| Compound | Space group | Method | Result | lab value |
|---|---|---|---|---|
| COS | R3m | r2SCAN+D3(BJ) | lattice constant c 5.846 Å; density 1.597 g/cm³; mean distance to the nearest neighbour 1.292 Å | a = 6.21, c = 5.87 Å (F0_2, below 135 K) |
| gold gallium carbide Au$_2$Ga$_2$C$_3$ | R3m, rhombohedral | r2SCAN | formation energy 1.06 eV per atom | - |
| potassium calcium lead iodide K$_2$CaPbI$_6$ | Fm$\bar{3}$m, cubic | PBEsol+D3(BJ) | calculated band gap 2.75 eV | - |
| MgTiS3 | C2/c | MACE-MPA-0 (machine-learned potential) | volume 22.0 Å³ per atom | - |